First-principles data

## Ca2BeH2F4 (I-42m)
HSE06 with spin-orbit coupling where it matters, averaged at 300 K, over all directions results
average hole effective mass (HSE06): 1.93 m0

## CoSbSe (P213), carriers: both
HSE06 with spin-orbit coupling where it matters, averaged at 300 K, over all directions results
average hole effective mass (HSE06): 0.36 m0

## K6NaMg7H8F13 (P4mm)
HSE06 with spin-orbit coupling where it matters, averaged at 300 K, over all directions results
average hole effective mass (HSE06): 0.92 m0

## SrMg2As2 (P-3m1)
HSE06 with spin-orbit coupling where it matters, averaged at 300 K results
average hole effective mass (HSE06): 0.58 m0

## ZrTeSe2 (Pnma), carriers: both
HSE06 with spin-orbit coupling where it matters, averaged at 300 K, over all directions results
average hole effective mass (HSE06): 0.51 m0

## ordered W0.5Mo0.5S4 (P1), carriers: holes
HSE06 with spin-orbit coupling where it matters, averaged at 300 K, over all directions results
average hole effective mass (HSE06): 0.57 m0

## ordered W0.5Mo0.5Te2 (P-6m2), carriers: holes
HSE06 with spin-orbit coupling where it matters, averaged at 300 K, over all directions results
average hole effective mass (HSE06): 0.58 m0

## CsGeCl3 (I-43m), carriers: holes
HSE06 with spin-orbit coupling where it matters, averaged at 300 K, over all directions results
average hole effective mass (HSE06): 0.22 m0

## Tl2CaS2 (R-3m)
HSE06 with spin-orbit coupling where it matters, averaged at 300 K, over all directions results
average hole effective mass (HSE06): 0.34 m0